Computed values

| Compound | Space group | Case | Method | Remark | Result |
|---|---|---|---|---|---|
| β-Si3N4(0001) with NH2 and NH coverages of 6.0 and 6.0 nm⁻² | - | band of the Si-N stretch of NH2 bonded to Si (mixed with the motion of the slab's own bonds; 2 modes per cell) at the reacting site after the step N-H* + MoCl5 → N-MoCl4* + HCl, slab model with a cell area of 1.5 nm² | r2SCAN+rVV10 | the product may have lower forms | average length of the bonds undergoing the stretching vibration 1.711 Å; longitudinal Cartesian force constant between the bonded atoms 21.9 eV/Å²; relative weight of the specified vibration in the band 55 % |
| wet-chemical scission of the organosilicate low-k model compound SiF3–CH3 at its Si–C bond by F⁻ plus NH4⁺ in aqueous medium | - | reactants plus 3 explicit H2O, preformed etchant complex conc. 1 M, associative mechanism, alt. to lowest path found | LC-ωPBE-D3(BJ)/SMD//B3LYP-D4 | this method missed its lab check | largest free energy barrier at 25 °C measured from the reactants or any preceding minimum 129.7 kJ mol⁻¹ |
| reaction TaHF3(g) + e⁻ → TaF3⁻(g) + H(g) | - | - | PBE0-D3(BJ)//ωB97X-D3(BJ) | not checked against measurements | Eth (thermochemical, 0 K) 1.88 eV |
| aqueous cleavage of the Si-N bond of Si(NHSiH3)2(OH)-NHSiH3 (a cluster model of silicon nitride) by NH2OH (by its O) | - | 3 additional explicit water molecules, 1 M etchant, associative mechanism | ωB97M-V/SMD//B3LYP-D4 | this method missed its lab check | electronic energy change on forming the reactant complex from the isolated reactants -37.2 kJ mol⁻¹; Eel(TS1, Si-O formation) − Eel(separated reactants) -10.0 kJ mol⁻¹; ΔE_elec of the first intermediate (adduct) vs. separated reactants -22.9 kJ mol⁻¹; electronic energy of the second saddle point (H transfer) relative to the separated-reactant asymptote 5.1 kJ mol⁻¹; electronic energy of the adduct intermediate IM2 with respect to the separated reactants -43.1 kJ mol⁻¹; electronic energy of adduct INT3 minus the sum of the electronic energies of the isolated reactants -41.7 kJ mol⁻¹ |
| reaction Ti(N(CH3)2)2(Cp)* → Ti(N(CH3)2)2* + (Cp)* on Al-terminated Al3Ti(110) | - | - | rev-vdW-DF2 | this method missed its lab check; the saddle has no imaginary mode on a rigid slab; a much lower path may exist; DFT didn't follow the whole path | activation energy (Ea) relative to the adsorbed reactant state 1.74 eV |
| a free-standing (101) film of 16 cation layers cut from polar orthorhombic (Pca21) HfO2 | - | polar axis c, bare, faces named by its polarization as cut | one-shot HSE06 on r2SCAN+rVV10 orbitals and geometries | not checked against measurements | polymorph energy of the bulk from which the slab was cut, measured from the monoclinic (P21/c) bulk 71.9 meV per cation |
| monoclinic As2Se3 | P21/c | La on As's site, on the 4e site with 3 Se neighbours at a mean 2.42 Å, in the growth that favours it most, with chemical potentials relative to the elements of -5.65 eV for La and 0 eV for As | r2SCAN+rVV10 with HSE06 band edges | not checked against measurements | E_form at the VBM (q = +2) 0.47 eV; E_form at the VBM (q = +1) 1.04 eV; E_form at the VBM (q = 0) 1.19 eV; formation energy with the Fermi level at midgap 1.19 eV |
| H loss from cyclo[CH2CH2CH2CH2CH]* to the surface, giving cyclo[CH2CH2CH2CHCH]* + H*, on Ru(10-15) | - | - | r2SCAN+rVV10//rev-vdW-DF2 | not checked against measurements | reaction energy at infinite separation of the adsorbed species -0.62 eV |
| (2×1) phase of H-covered Si(001) | - | reaction BCl3(g) + H* → BCl2* + HCl(g) (exchange with a surface group; the two bonds swap partners) at a surface Ge atom next to Ge, 2.36 nm² simulation cell | r2SCAN+rVV10 | - | zero-point vibrational energy (ZPVE) correction to the barrier height, measured from the adsorbed state -0.07 eV; zero-point energy correction to the transition-state energy relative to the separated reactants -0.06 eV; ΔE_ZPE of adsorption, prior to reaction 0.01 eV; zero-point energy correction to the reaction energy from the separated reactants to the separated products -0.04 eV |
| sp²-bonded a-BN | - | reaction B-N + H2 → B-H + H-N of one molecule with one B-N bond, one 1.51 Å bond screened for low saddle-point and product energies, nearest neighbours 3 N for the attacked B and 3 B for the leaving N, whose remaining bonds lie 105° and 135° from this one | PBE0-D3(BJ) on r2SCAN+rVV10 geometries | the glass is a bond-switching model | calculated Eg(Γ) before the molecule arrives 4.25 eV; calculated reactant-state energy gap of the cell at the Gamma point (molecule alongside) 4.23 eV; calculated supercell band gap at Γ in the product state 4.38 eV |
| acetylacetone (enol) adsorbed on amorphous SiO2 with 4.1 OH per nm² | - | undissociated, 0.69 molecules/nm² | HSE06-D3//r2SCAN+rVV10 | the same calculation in r2SCAN+rVV10 missed its lab check; one small patch, and a learned potential made the glass; the surface is metastable, as it has a lower form | adsorption energy E_ads (negative = exothermic) -1.19 eV |
| interstitial H near the interface of amorphous Al2O3 on amorphous SiO2 | - | 3.5 Å into the amorphous SiO2 from interface 2, bonded to 1 O at charge +1, bonded to 2 Al at charge -1, Fermi level at the VBM of amorphous Al2O3, against H2 molecules | DFT (r2SCAN) | one site in one model; not converged with the cell's size; its depth differs with its charge; not checked against measurements | defect formation energy E_f for q = +1 -1.99 eV |
| Al-terminated θ-CuAl2(110) / about 5 Å of melt-quenched TiN / Al-terminated θ-CuAl2(110) junction | - | min. energy over 3 small samples, stack read from bottom to top, orientation relationship: close-packed rows parallel | DFT (PBEsol) | the same calculation in r2SCAN missed its lab check; a learned potential made the glass; the film has reacted with the leads | rigid-separation work at the weakest cleavage plane 2.69 J/m2; relaxed W_sep, weakest rigid-cut plane 2.58 J/m2; rigid work of separation (between the lower CuAl2 and the TiN) 3.07 J/m²; rigid work of separation (between the TiN and the upper CuAl2) 2.99 J/m² |
| the gas-phase dissociative electron attachment e⁻ + C2F5COF → CF3CF2CO + F⁻ | - | parent molecule: pentafluoropropionyl fluoride | PBE0-D3(BJ)//ωB97X-D3(BJ) | not checked against measurements | Eth (thermochemical, 0 K) 1.77 eV |
| gas-phase dissociative ionization e⁻ + TiCl3(acac) → TiCl3 + acac⁺ (rearranged) + 2 e⁻ | - | acac: acetylacetonato | r2SCAN-D4//ωB97X-D3(BJ) | not checked against measurements | Eth (thermochemical, 0 K) 12.49 eV |
| BHBr adsorbed on W(110) | - | - | r2SCAN+rVV10//rev-vdW-DF2 | the same calculation in rev-vdW-DF2 missed its lab check | E_form (ref. BH3(g), HBr(g), H2(g)) -3.55 eV |
| nitrogen substituting for oxygen in amorphous InGaZnO4 generated with a cooling rate of 270 K/ps | - | charge 0, with N bonded to Ga at 1.91 Å, Ga at 1.93 Å, Zn at 2.19 Å, In at 2.21 Å | DFT (r2SCAN) | a learned potential made the glass | q_Bader of that N -1.24 e |
| pristine RuAl (110) facet | - | C atom (bonded to H and 2 C; one of 2 alike) of intact adsorbed Pt(MeCp)Me3, adsorbed at an areal density of 1.00/nm² | r2SCAN ΔSCF on r2SCAN+rVV10 geometries | its lab check passed, but had no case like this; partly dissociated, with a bond stretched by over 18%; at best metastable, as a reacted form is lower | C 1s core-electron binding energy (CEBE) from EF on a scale anchored to one measured line 283.56 eV |
| O-covered Mo(110) (0.50 ML, threefold sites, 2×1) | - | surface Mo atom (bonded to O, H and 10 Mo, and to O of the adsorbate; 1.2 Å below the adsorbate-free surface's top heavy atom) beside the adsorbed product of the step H2O → OH* + H* (H2O dissociates at a bond to H), adsorbed at an areal density of 0.89/nm² | r2SCAN+rVV10 | the product may have lower forms | Mo-O bond distance 2.07 Å; Mo-H bond distance 2.10 Å; smallest bonded Mo–Mo distance 2.65 Å; maximum bond distance r_max(Mo–Mo) 3.17 Å; substrate–adsorbate bond distance d(Mo–O) 2.10 Å |
| WCoP | Pnma, no. 62 | r²SCAN geometry, b < a < c setting | DFT (r2SCAN) | - | G/A (ballistic) across (001) 0.347 ×10¹⁵ S/m²; G/A (ballistic) across (100) 0.210 ×10¹⁵ S/m²; G/A (ballistic) across (010) 0.448 ×10¹⁵ S/m²; G/A (ballistic) across (110) 0.390 ×10¹⁵ S/m²; G/A (ballistic) across (101) 0.297 ×10¹⁵ S/m²; G/A (ballistic) across (011) 0.422 ×10¹⁵ S/m² |
| hydroxylated monoclinic ZrO2(-111) with 4.5 bridging OH nm⁻² | - | reaction Ru(dmbd)(CO)3 → Ru(dmbd)(CO)2* + CO (Ru(dmbd)(CO)3 = tricarbonyl(2,3-dimethylbutadiene)ruthenium), 1.33 nm² periodic slab model | r2SCAN+rVV10 | not checked against measurements | reaction energy from the separated reactants to the adsorbed products 0.23 eV; ΔE, separated reactants → separated products 0.39 eV; desorption energy of the gaseous by-product 0.16 eV |
| 3C-SiC | F-43m | Pd on C's site, with the pure elements as reservoirs | r2SCAN with HSE06 band edges | not converged with the cell's size; not checked against measurements | formation energy with the Fermi level at midgap 3.53 eV; thermodynamically stable charge state at EF = E_VBM + Eg/2 2 e |
| wurtzite AlN with Y on 16.7% of the cation sites | - | (0001) film at -3% biaxial strain, one quasi-random Al40Y8N48 cell, uniform polarization reversal through the layered hexagonal structure | DFT-LDA | - | ferroelectric polarization Ps along c, half of the total reversal 2P_s 138.1 μC cm⁻² |
| elementary step SiH2N(CH3)2* → N(CH3)2* + SiH2* over the Si termination of C49-TiSi2(021) indexed with a < c < b | - | - | RPBE//rev-vdW-DF2 | not checked against measurements | reaction energy at infinite separation of the adsorbed species -0.28 eV |
| hcp titanium | - | Mg_Ti center | RPBE | the same calculation in PBEsol missed its lab check | defect relaxation volume 2.9 Å3; formation energy sensitivity to equibiaxial tensile strain in the (001) plane, ∂E_form/∂ε -12 meV/%; formation energy change per unit tensile strain under [100] uniaxial stress -4 meV/% |
| bare Cu(111) | - | reaction Hf(NMe2)4 → C8H23HfN4* + H* (by C-H scission; Hf(NMe2)4 = tetrakis(dimethylamido)hafnium) at a full inhibitor layer of ethanethiol (bound by EtSH → C2H5S* + ½ H2; 6.1 per nm²), less one molecule per cell,, 1.48 nm² cell | rev-vdW-DF2//r2SCAN+rVV10 | not checked against measurements; an unconfirmed saddle | ΔETS (vs. separated reactants) 0.78 eV; Ea from the adsorbed state 1.41 eV |
| reaction HMe-amd* → Me-amd* + H* on Si-terminated MnP-type RhSi(011) (axes b < a < c) | - | HMe-amd: N,N'-dimethylacetamidine, Me-amd: N,N'-dimethylacetamidinate | harmonic transition-state theory on rev-vdW-DF2 | this method missed its lab check on barriers | lg(k_fwd/s⁻¹) at 200 °C 6.4; lg(k_fwd/s⁻¹) at 300 °C 7.4; lg(k_fwd/s⁻¹) at 400 °C 8.1; log10 of the reverse rate coefficient in s⁻¹ per surface site at 300 °C, for unit coverages of the reacting species 6.4; log10 of the fraction of gas-phase collisions with the surface that lead to reaction at 300 °C 0.0 |
| gas-phase dissociative electron attachment e⁻ + Si(nBu)F3 → SiF3⁻ + nBu | - | - | PBE0-D3(BJ)//ωB97X-D3(BJ) | not checked against measurements | Eth (thermochemical, 0 K) 1.77 eV |
| amorphous oxide with a metal composition of In:Ga:Zn = 2:3:1 | - | H atom (neighbours Ga at 1.57 Å (which has 3 O); nearest O at 2.49 and 2.64 Å) at an O vacancy holding one H (charge 0; as H on metal; the missing O was bonded to 1 In and 2 Ga; nearest metals In at 2.0 Å, Zn at 2.2 Å, In at 3.1 Å, Ga at 3.2 Å and Ga at 3.2 Å) | LAK on r2SCAN geometries | a learned potential made the glass; this form is never the stable one in HSE06 | local s spin magnetization inside the PAW sphere 0.001 electrons |
| diamond-cubic germanium | - | Mg_i center, q = +2, without phonon-carrier scattering | r2SCAN + T-matrix and Boltzmann transport | this method missed its lab check on dopants that give free carriers | defect concentration nd that lowers κL by 10% at 300 K 3.6e+19 cm⁻³ |
| amorphous Ga-Zn oxide (Ga:Zn = 1:1) | - | O atom (bonded to 2 Ga and 1 Zn; 3.08 Å from the defect) at an O vacancy (charge 0; the missing O was bonded to 2 Ga and 2 Zn; nearest metals Zn at 1.7 Å, Ga at 1.8 Å, Ga at 1.8 Å, Zn at 2.6 Å and Zn at 3.1 Å) | DFT (r2SCAN) | not checked against measurements; a learned potential made the glass; with the core hole its sign may differ | initial-state O 1s binding energy relative to the average for oxygen in the defect-free film 0.10 eV; initial-state O 1s core-level binding energy shift relative to the same atom in the defect-free structure 0.05 eV |
| Ir (iridium) | Fm-3m, no. 225 | freestanding 1.33-nm-thick (111)-oriented thin film, 6-layer slab at 300 K, current in the [1-21] direction | PBEsol on rescaled r2SCAN geometries | not checked against measurements | Sharvin conductance per width GSh/W at a Fermi-level offset of -0.2 eV 31.0 G₀/nm; Sharvin conductance per width GSh/W at a Fermi-level offset of -0.1 eV 31.0 G₀/nm; Sharvin conductance per width GSh/W at a Fermi-level offset of +0.1 eV 30.3 G₀/nm; Sharvin conductance per width GSh/W at a Fermi-level offset of +0.2 eV 28.4 G₀/nm |